Computed values

According to r2SCAN+U+rVV10, TcNiBr6 (space group P-31m) has a magnetic moment of 0.00 μB/atom.
According to r2SCAN, LaFe3Si2 (space group P63/mmc) has a d ln μ/d ln V of the magnetic moment μ of 1.09 and a bulk modulus under hydrostatic loading of 110 GPa.